With LAK on r2SCAN geometries, we obtain for a Ga atom (with a share of the trapped electrons; neighbours O at 1.93, 1.94, 2.07 and 2.31 Å; nearest metal Ga at 2.49 Å; 4.91 Å from the defect) at an O vacancy holding one H (charge -1; as H on metal; the missing O was bonded to 2 Ga and 1 Zn; nearest metals Ga at 1.9 Å, Zn at 2.1 Å, Ga at 2.7 Å, Ga at 3.1 Å and Zn at 3.4 Å) in InGaZnO4 in the amorphous phase (remark: such values missed their lab check; a learned potential made the glass; it may ionize in a larger cell; metals trap two of the electrons, and in HSE06 such forms are almost never as stable as charge +1; the sign means little, as η is near 1) a NQCC C_Q for Ga-71 of -18.3 MHz and a quadrupolar asymmetry of 0.96.